Calculated properties

When Al$_4$InCuO$_8$ (space group F$\bar{4}$3m) is calculated with DFT-r2SCAN (remark: doubtful: the gap is so narrow that the bands may be inverted), the orientationally averaged effective hole mass (harmonic average) is 6.093 m_e.
We ran DFT-PBEsol on Ag$_2$RbH$_2$F (space group I4/mmm) and found that its orientationally averaged effective hole mass (harmonic average) is 0.155 m_e.